HSE06 gives TbPdGe (Pnma, No. 62) (remark: 4f levels left out) a theoretical VBM–CBM gap of 0.00 eV.

r²SCAN+rVV10 gives a (10-10) slab of 8H-SiC an E_surf of 4.02 J m-2. Experimentally, SiC (phase not stated) has a mean surface energy of 2.8 J/m² (ceramic).

r2SCAN gives CdGa4Sb4S (R3m, No. 160) (remark: no self-trapped carrier was found) a hole self-trapping energy of 0.00 eV.

r2SCAN predicts that a (111) slab of CaMg11Al (C2/m, No. 12) has an electron work function of 3.53 eV.

r2SCAN predicts that Lu7Y8VO16(O2)8 (Cm, No. 8) has a modulus of rigidity (G) of 69 GPa and an elastic modulus of 182 GPa.

r2SCAN predicts that Er2NiCu (Amm2) has a mean atomic volume of 19.7 Å³ per atom.

r2SCAN predicts that a (111) slab of tetragonal Cu3AsS4 has an E_surf of 0.38 J m-2.

r²SCAN+rVV10 gives a (10-10) slab of rhombohedral PdAl an electron work function of 4.64 eV.

r2SCAN predicts that TaWMo (Fmm2, No. 42) has a mean atomic volume of 16.4 Å³ per atom.

r²SCAN+rVV10 predicts that MgIn2GeN4 (I-42m, No. 121) has a net magnetization of 0.00 μB per atom.

r²SCAN+rVV10 predicts that Sr4Ni (Cmce, No. 64) has a Wulff shape elongation of 1.04, a Wulff shape flatness of 1.299, a fraction of the Wulff shape covered by the predominant {hkl} family of 35 %, an area-weighted mean surface energy from the Wulff construction of 0.51 J m-2, an E_f of a 5 nm nanoparticle of 0.224 eV per atom and an equilibrium crystal shape (ECS) sphericity Ψ of 0.92.

G0W0 with spin-orbit coupling gives LaBi3Te6 (R3m, No. 160) a theoretical VBM–CBM gap of 0.28 eV.

derived from HSE06, and from the study of doping limits (r²SCAN, against HSE06's band edges) gives ZrGe2O6 (P-31m) a width of the Fermi-level window between the doping limits of 3.01 eV.

r2SCAN gives Sr2SiO4 (Pnma, No. 62) a bulk modulus B0 of 82 GPa.

r2SCAN gives L12 Zr3In a Wulff shape elongation of 1, a Wulff shape flatness of 1, a fraction of the Wulff shape covered by the predominant {hkl} family of 36 %, an area-weighted mean surface energy from the Wulff construction of 1.738 J m-2, an E_f of a 5 nm nanoparticle of 0.003 eV per atom and an equilibrium crystal shape (ECS) sphericity Ψ of 0.96.

r²SCAN+rVV10 gives Ag2HgGeTe4 (I-4, No. 82) an enthalpy of formation of -0.09 eV per atom.